Simulation summary

bare W(110), C atom (bonded to 2 O and C, and to W of the surface) of intact adsorbed acetic acid, coverage 0.88 per nm² by PBEsol ΔSCF on r²SCAN+rVV10 geometries (remark: not checked against measurements; at best metastable, as a reacted form is lower) => C 1s core-electron binding energy shift (ΔCEBE) from C attached to 2 O and another C in an isolated AcOH molecule, with the adsorbate-free slab's work function added -3.60 eV
BuNH2 adsorbed on TiN(111), with a full layer of NH in the places of the next N, 1.08 intact molecules per nm² by vdW-DF2 (remark: not checked against measurements; an idealized termination) => adsorption energy, defined as E(adsorbate/surface) − E(surface) − E(free adsorbate) -0.49 eV
Nb (Im-3m), free-standing 0.83 nm diameter [110] nanowire, 14 atoms per repeat by PBEsol on rescaled r²SCAN geometries (remark: functionals differ widely on its moments) => DOS at E_F 1.37 states/(eV atom)
CH₃CH₂C(C)(O)CHCHC on Rh(211) by optB88-vdW//rev-vdW-DF2 (remark: the same calculation in rev-vdW-DF2 missed its lab check) => formation energy taking CH₄(g), H₂O(g) and H₂(g) as reference states 6.09 eV
Co (0001), bare, reaction Ru(C6H6)(chd) → C12H13Ru* + H* (by C-H scission; Ru(C6H6)(chd) = (benzene)(1,3-cyclohexadiene)ruthenium), supercell area of 0.84 nm² by RPBE//r²SCAN+rVV10 (remark: not checked against measurements) => reaction energy to the adsorbed products, relative to the separated reactants 1.24 eV
otherwise H-saturated Si(001)(2×1) containing rebonded SB steps, reaction CH3* + H* → CH4(g) (recombinative desorption) at two neighbouring rebonded atoms at a step's foot (Si-CH3 and Si-H), surface supercell of 4.73 nm² by r²SCAN+rVV10 (remark: this method missed its lab check on barriers; a state with two lone dangling bonds may have a lower, spin-polarized form) => activation energy 3.08 eV, reverse barrier from the adsorbed products 1.11 eV
diamond (carbon), point defect Gd_C, 1×10²⁰ cm⁻³ of defects in the -1 charge state, neglecting phonon-carrier scattering by r²SCAN + T-matrix and Boltzmann transport (remark: this method missed its lab check on dopants that give free carriers) => lattice thermal conductivity κ_L at 300 K for a boundary mean free path of 20 nm 58.6 W/mK, lattice thermal conductivity κ_L at 300 K for a boundary mean free path of 100 nm 147 W/mK, lattice thermal conductivity κ_L at 300 K for a boundary mean free path of 1000 nm 258 W/mK
palladium silicide (#189), one O atom captured by the Si monovacancy, the lowest of the inequivalent Si sites, O next to 1 Si, host Si displaced off the lattice sites, including the vacancy's formation, O taken from H2O with release of H2, removed Si referred to the pure element by PBEsol on rescaled r²SCAN geometries (remark: not checked against measurements) => dissolution energy neglecting zero-point vibrations 4.66 eV, impurity solution energy after r2SCAN zero-point correction 4.42 eV